Computed values

compound & space group & case & method & remark & result \\
\hline
tetragonal tantalum trialuminide & #139 & Clᵢ center, Strukturbericht D0_22 & RPBE & not checked against measurements; may not be converged with the cell's size & defect formation energy relative to the lowest-energy Cl site at the Al-rich limit where a native defect becomes spontaneous 4.59 eV; defect formation energy relative to the lowest-energy Cl site at the Ta-rich limit where a native defect becomes spontaneous 2.77 eV; formation energy above that of the most favorable Cl site, for chemical potentials at the middle of their allowed range 3.58 eV \\
tetragonal HfAl$_{3}$ & I4/mmm & chlorine replacing aluminum, the 2b Al site, D022 structure & RPBE & not checked against measurements & defect formation energy relative to the lowest-energy Cl site at the Al-rich limit where a native defect becomes spontaneous 0.65 eV; defect formation energy relative to the lowest-energy Cl site at the Hf-rich limit where a native defect becomes spontaneous 0.00 eV; formation energy above that of the most favorable Cl site, for chemical potentials at the middle of their allowed range 0.00 eV \\
monoclinic Mo$_{3}$Al$_{8}$ & C2/m & chlorine replacing aluminum, the 4i Al site whose nearest neighbor is Al at 2.68 Å, cell with β = 101° & RPBE & not checked against measurements & defect formation energy relative to the lowest-energy Cl site at the Al-rich limit where a native defect becomes spontaneous 2.36 eV; defect formation energy relative to the lowest-energy Cl site at the Mo-rich limit where a native defect becomes spontaneous 0.00 eV; formation energy above that of the most favorable Cl site, for chemical potentials at the middle of their allowed range 0.73 eV \\
CaSi2 & R-3m & off-center Cl on Si's site, the 6c Si site whose nearest neighbor is Si at 2.43 Å & GGA-PBEsol & not checked against measurements; it's magnetic in only some functionals & defect formation energy relative to the lowest-energy Cl site at the Ca-rich limit where a native defect becomes spontaneous 0.38 eV; defect formation energy relative to the lowest-energy Cl site at the Si-rich limit where a native defect becomes spontaneous 1.91 eV; formation energy above that of the most favorable Cl site, for chemical potentials at the middle of their allowed range 0.38 eV \\
tetragonal Pt$_{2}$Si & I4/mmm & Cl-on-Pt substitution & RPBE & not checked against measurements & defect formation energy relative to the lowest-energy Cl site at the Pt-rich limit where a native defect becomes spontaneous 0.83 eV; defect formation energy relative to the lowest-energy Cl site at the Si-rich limit where a native defect becomes spontaneous 0.00 eV; formation energy above that of the most favorable Cl site, for chemical potentials at the middle of their allowed range 0.00 eV \\
hexagonal niobium disilicide & #180 & Cl_Si center & r²SCAN & not checked against measurements & defect formation energy relative to the lowest-energy Cl site at the Nb-rich limit where a native defect becomes spontaneous 0.00 eV; defect formation energy relative to the lowest-energy Cl site at the Si-rich limit where a native defect becomes spontaneous 1.25 eV; formation energy above that of the most favorable Cl site, for chemical potentials at the middle of their allowed range 0.00 eV \\
CuAl2 & I4/mcm & off-center Cl on Al's site & RPBE & not checked against measurements & defect formation energy relative to the lowest-energy Cl site at the Cu-rich limit where a native defect becomes spontaneous 0.00 eV; defect formation energy relative to the lowest-energy Cl site at the Al-rich limit where a native defect becomes spontaneous 0.02 eV; formation energy above that of the most favorable Cl site, for chemical potentials at the middle of their allowed range 0.00 eV \\
cubic trinickel silicide & #221 & Clᵢ center & GGA-PBEsol & not checked against measurements; a host atom left its site as it relaxed & defect formation energy relative to the lowest-energy Cl site at the Ni-rich limit where a native defect becomes spontaneous 4.34 eV; defect formation energy relative to the lowest-energy Cl site at the Si-rich limit where a native defect becomes spontaneous 3.08 eV; formation energy above that of the most favorable Cl site, for chemical potentials at the middle of their allowed range 3.43 eV \\
cubic cobalt disilicide & #225 & Clᵢ center & RPBE & not checked against measurements; a host atom left its site as it relaxed; may depend on the cell's size & defect formation energy relative to the lowest-energy Cl site at the Co-rich limit where a native defect becomes spontaneous 2.39 eV; defect formation energy relative to the lowest-energy Cl site at the Si-rich limit where a native defect becomes spontaneous 3.03 eV; formation energy above that of the most favorable Cl site, for chemical potentials at the middle of their allowed range 2.58 eV \\
cubic tantalum & #229 & off-center substitutional Cl at the Ta site & RPBE & not checked against measurements & ΔEf relative to the most stable Cl site 0.00 eV \\
Hf2Si & I4/mcm & Cl on Si's site & RPBE & not checked against measurements & defect formation energy relative to the lowest-energy Cl site at the Hf-rich limit where a native defect becomes spontaneous 0.00 eV; defect formation energy relative to the lowest-energy Cl site at the Si-rich limit where a native defect becomes spontaneous 1.16 eV; formation energy above that of the most favorable Cl site, for chemical potentials at the middle of their allowed range 0.00 eV \\
cubic Al₂Y & #227 & off-center substitutional Cl at the Al site & r²SCAN & not checked against measurements & defect formation energy relative to the lowest-energy Cl site at the Al-rich limit where a native defect becomes spontaneous 2.14 eV; defect formation energy relative to the lowest-energy Cl site at the Y-rich limit where a native defect becomes spontaneous 0.00 eV; formation energy above that of the most favorable Cl site, for chemical potentials at the middle of their allowed range 0.13 eV \\
orthorhombic Ni₅Al₃ & #65 & Clᵢ center, axes labelled so that a is shorter than b & r²SCAN & not checked against measurements; a host atom left its site as it relaxed; may not be converged with the cell's size & defect formation energy relative to the lowest-energy Cl site at the Ni-rich limit where a native defect becomes spontaneous 2.29 eV; defect formation energy relative to the lowest-energy Cl site at the Al-rich limit where a native defect becomes spontaneous 1.97 eV; formation energy above that of the most favorable Cl site, for chemical potentials at the middle of their allowed range 2.01 eV \\
Al5W & P6322 & off-center Cl on Al's site, the 6g Al site & RPBE & not checked against measurements & defect formation energy relative to the lowest-energy Cl site at the Al-rich limit where a native defect becomes spontaneous 1.16 eV; defect formation energy relative to the lowest-energy Cl site at the W-rich limit where a native defect becomes spontaneous 0.00 eV; formation energy above that of the most favorable Cl site, for chemical potentials at the middle of their allowed range 0.00 eV \\
rhombohedral Al₅Mo & #167 & off-center substitutional Cl at the Al site, 18e sublattice of Al & r²SCAN & not checked against measurements & defect formation energy relative to the lowest-energy Cl site at the Al-rich limit where a native defect becomes spontaneous 1.05 eV; defect formation energy relative to the lowest-energy Cl site at the Mo-rich limit where a native defect becomes spontaneous 0.00 eV; formation energy above that of the most favorable Cl site, for chemical potentials at the middle of their allowed range 0.00 eV \\
cubic trimolybdenum silicide & #223 & off-center substitutional Cl at the Mo site & RPBE & not checked against measurements & defect formation energy relative to the lowest-energy Cl site at the Mo-rich limit where a native defect becomes spontaneous 1.15 eV; defect formation energy relative to the lowest-energy Cl site at the Si-rich limit where a native defect becomes spontaneous 0.00 eV; formation energy above that of the most favorable Cl site, for chemical potentials at the middle of their allowed range 0.00 eV \\
tetragonal Al$_{3}$Ru$_{2}$ & I4/mmm & chlorine replacing aluminum, the 4e Al site & r²SCAN & not checked against measurements & defect formation energy relative to the lowest-energy Cl site at the Ru-rich limit where a native defect becomes spontaneous 0.00 eV; defect formation energy relative to the lowest-energy Cl site at the Al-rich limit where a native defect becomes spontaneous 0.35 eV; formation energy above that of the most favorable Cl site, for chemical potentials at the middle of their allowed range 0.00 eV \\
hexagonal tantalum disilicide & #180 & off-center substitutional Cl at the Ta site & RPBE & not checked against measurements & defect formation energy relative to the lowest-energy Cl site at the Ta-rich limit where a native defect becomes spontaneous 4.41 eV; defect formation energy relative to the lowest-energy Cl site at the Si-rich limit where a native defect becomes spontaneous 0.00 eV; formation energy above that of the most favorable Cl site, for chemical potentials at the middle of their allowed range 1.59 eV \\
Zr2Si & I4/mcm & interstitial Cl & RPBE & not checked against measurements & defect formation energy relative to the lowest-energy Cl site at the Zr-rich limit where a native defect becomes spontaneous 3.79 eV; defect formation energy relative to the lowest-energy Cl site at the Si-rich limit where a native defect becomes spontaneous 0.89 eV; formation energy above that of the most favorable Cl site, for chemical potentials at the middle of their allowed range 1.95 eV \\
tetragonal Al₄Ca & #139 & Clᵢ center & GGA-PBEsol & not checked against measurements; a host atom left its site as it relaxed; may depend on the cell's size & defect formation energy relative to the lowest-energy Cl site at the Al-rich limit where a native defect becomes spontaneous 1.24 eV; defect formation energy relative to the lowest-energy Cl site at the Ca-rich limit where a native defect becomes spontaneous 1.02 eV; formation energy above that of the most favorable Cl site, for chemical potentials at the middle of their allowed range 0.76 eV \\
Al2Ca & Fd-3m & Cl on Ca's site & GGA-PBEsol & not checked against measurements & defect formation energy relative to the lowest-energy Cl site at the Al-rich limit where a native defect becomes spontaneous 0.00 eV; defect formation energy relative to the lowest-energy Cl site at the Ca-rich limit where a native defect becomes spontaneous 2.46 eV; formation energy above that of the most favorable Cl site, for chemical potentials at the middle of their allowed range 0.95 eV \\
trigonal Cu₂Al₃ & #164 & off-center substitutional Cl at the Al site, Al 2d site & r²SCAN & not checked against measurements & defect formation energy relative to the lowest-energy Cl site at the Cu-rich limit where a native defect becomes spontaneous 0.00 eV; defect formation energy relative to the lowest-energy Cl site at the Al-rich limit where a native defect becomes spontaneous 0.63 eV; formation energy above that of the most favorable Cl site, for chemical potentials at the middle of their allowed range 0.23 eV \\
Mo & Im-3m & Cl on Mo's site & RPBE & not checked against measurements & ΔEf relative to the most stable Cl site 0.00 eV \\
W & Im-3m & Cl on W's site & RPBE & not checked against measurements & ΔEf relative to the most stable Cl site 0.00 eV \\
cubic Al₂Sc & #227 & Cl_Sc center & GGA-PBEsol & not checked against measurements & defect formation energy relative to the lowest-energy Cl site at the Al-rich limit where a native defect becomes spontaneous 0.00 eV; defect formation energy relative to the lowest-energy Cl site at the Sc-rich limit where a native defect becomes spontaneous 1.84 eV; formation energy above that of the most favorable Cl site, for chemical potentials at the middle of their allowed range 0.41 eV \\
orthorhombic yttrium monosilicide & #63 & off-center substitutional Cl at the Y site & RPBE & not checked against measurements & defect formation energy relative to the lowest-energy Cl site at the Y-rich limit where a native defect becomes spontaneous 5.36 eV; defect formation energy relative to the lowest-energy Cl site at the Si-rich limit where a native defect becomes spontaneous 0.00 eV; formation energy above that of the most favorable Cl site, for chemical potentials at the middle of their allowed range 2.14 eV \\
cubic gold & #225 & Clᵢ center & RPBE & not checked against measurements; may not be converged with the cell's size & ΔEf relative to the most stable Cl site 1.55 eV \\
cubic Rh & Fm-3m & substitutional chlorine impurity & GGA-PBEsol & not checked against measurements & ΔEf relative to the most stable Cl site 0.00 eV \\
cubic cobalt monosilicide & #198 & Cl_Si center & RPBE & not checked against measurements & defect formation energy relative to the lowest-energy Cl site at the Co-rich limit where a native defect becomes spontaneous 0.00 eV; defect formation energy relative to the lowest-energy Cl site at the Si-rich limit where a native defect becomes spontaneous 0.03 eV; formation energy above that of the most favorable Cl site, for chemical potentials at the middle of their allowed range 0.00 eV \\
orthorhombic Al₃Ni & #62 & off-center substitutional Cl at the Al site, Al 8d site & r²SCAN & not checked against measurements & defect formation energy relative to the lowest-energy Cl site at the Al-rich limit where a native defect becomes spontaneous 1.21 eV; defect formation energy relative to the lowest-energy Cl site at the Ni-rich limit where a native defect becomes spontaneous 0.53 eV; formation energy above that of the most favorable Cl site, for chemical potentials at the middle of their allowed range 0.53 eV \\
orthorhombic hafnium disilicide & #63 & Cl_Si center, Si site, Wyckoff 4c, nearest neighbor Si, dNN = 2.58 Å & r²SCAN & not checked against measurements & defect formation energy relative to the lowest-energy Cl site at the Hf-rich limit where a native defect becomes spontaneous 0.00 eV; defect formation energy relative to the lowest-energy Cl site at the Si-rich limit where a native defect becomes spontaneous 0.00 eV; formation energy above that of the most favorable Cl site, for chemical potentials at the middle of their allowed range 0.00 eV \\
orthorhombic Ru₂Si & #62 & Clᵢ center & r²SCAN & not checked against measurements; a host atom left its site as it relaxed; may not be converged with the cell's size & defect formation energy relative to the lowest-energy Cl site at the Ru-rich limit where a native defect becomes spontaneous 2.65 eV; defect formation energy relative to the lowest-energy Cl site at the Si-rich limit where a native defect becomes spontaneous 2.46 eV; formation energy above that of the most favorable Cl site, for chemical potentials at the middle of their allowed range 2.11 eV \\